At the LDA level, B1 ScN ((001)-plane biaxial strain: +3%) shows a theoretical band gap of 0.00 eV. As measured, unstrained ScN (Fm-3m) has a band gap of 0.9 eV. According to WC, Pt2MnGa (Fm-3m, #225) has a magnetic moment of 1.01 μB per atom.